Simulation summary

Q: What does optPBE-vdW give for a (010)-oriented surface of triclinic Ag5In4 (space group P-1) (9.1 Å thick film)?
A: The work function Φ is 4.31 eV.